Calculated properties

DFT-PBE gives trigonal BiGa₂N₃ [P3m1, trigonal] (remark: without LO-TO splitting) a maximum zone-center phonon frequency (no LO-TO splitting) of 587 1/cm.
DFT-PBEsol gives rhombohedral CdInAlO₄ [R3m, rhombohedral] a lattice constant a of 3.321 Å, a c of 27.00 Å, a mass per unit volume of 6.149 g/cm³, a nearest-neighbor distance averaged over all atoms of 1.997 Å, a shortest center-to-vertex distance in the In coordination polyhedron of 2.173 Å and a longest In–neighbour distance in the first coordination sphere of 2.211 Å.
PET-OMat-S (machine-learned potential) gives HfCo2NiSi4 [Pm] an incompressibility of 158 GPa.
HSEsol predicts that Sn3Si7 [R3m] (-0.8% biaxial strain in the (0001) plane) has a calculated smallest valence-to-conduction band gap at the same k-point of 0.773 eV.
PBE+U predicts that cubic Ca₂HfMnO₆ [Fm-3m, cubic] has a calculated band gap on the k-point mesh, which may exceed the true gap (0 if below 0.1 eV) of 2.31 eV.
MACE-MPA-0 (machine-learned potential) predicts that rhombohedral ZnCdGaSc₃O₈ [R3m, rhombohedral] has a lowest optical phonon frequency at Γ (imaginary shown as negative) of 98.48 1/cm.
DFT-PBE gives LiNbO3-type ZnTiO₃ a volume per atom of 10.6 Å³/atom.
DFT-PBEsol predicts that rhombohedral YScBi₂O₆ [R3, rhombohedral] has a volume per atom of 14.6 Å³/atom.
DFT-PBE gives MgZnSSe [R3m] an E_form of -1.03 eV/atom.
GFN1-xTB (tight binding) predicts that hexagonal MoSSe [P-6m2, hexagonal] (-1.5% [11-20] uniaxial strain) has an E(ε) − E(0) of 1.765 meV per atom and a σ_uniaxial (tensile > 0) of -2.017 GPa.
GFN1-xTB (tight binding) predicts that In2GaBN4 [Cm] has a volume per atom of 12.9 Å³/atom.
DFT-r2SCAN gives rutile-type ZrO₂ (ε_biax = -2.4% in the (100) plane) an E(ε) − E(0) of 14.31 meV per atom and a mean in-plane normal stress in the tension-positive convention of -7.226 GPa.